DFT results

At the DFT-PBEsol level, interstitial H in bixbyite In2O3 in Ia-3 (in the lowest form on its migration path) (remark: not checked against measurements) shows a V_rel (q = +1, E_F = VBM) of 3.8 Å^3 and a relaxation volume in charge state +1 with the Fermi level at the conduction band minimum of 9.1 Å^3.